Simulation summary

With r²SCAN+rVV10, we obtain for trigonal Hf5Rb4O12 (P-3) a volume of 15.8 A^3/atom.
With r²SCAN, we obtain for orthorhombic TiHfBa4Se4S4 (Cmmm) a volume of 27.9 A^3/atom.
With HSE, we obtain for tetragonal GaZn2AgS4 (I-42m) a volume of 20.8 A^3/atom.
Calculations on BeB2 (Cmcm) with r²SCAN yield a volume of 7.7 A^3/atom.
Calculations on tetragonal Bi2Pd2Sr (I4/mmm) with GGA-PBEsol yield a volume of 25.6 A^3/atom.
With r²SCAN, we obtain for monoclinic ZrPb2O6 (P21/c) a volume of 13.7 A^3/atom.
Calculations on rhombohedral NbHf3RbN5 (R3m) with r²SCAN yield a volume of 13.0 A^3/atom.
Calculations on trigonal MoW2Sc (P3m1) with r²SCAN yield a volume of 17.8 A^3/atom.
With r²SCAN, we obtain for cubic GaCo10B3 (Fm-3m) a volume of 9.9 A^3/atom.
Calculations on trigonal CaSiTeO6 (P312) with r²SCAN+rVV10 yield a volume of 11.7 A^3/atom.
Calculations on monoclinic Zn12Sr5TlO18 (Pm) with HSE yield a volume of 12.5 A^3/atom.
Calculations on orthorhombic Bi2Sr9Te6 (Cmcm) with r²SCAN+rVV10 yield a volume of 39.0 A^3/atom.